formula; space group; system; theory; average nearest-neighbor distance ⟨dNN⟩ [Å]; d_min(Pd–first shell) [Å]; longest Pd–X distance (X = first-shell neighbor) [Å]
Pt4Ni4Pd3Si5; Pm; +0.75% shear strain between [010] and [001]; PBEsol; 2.339; 2.378; 2.982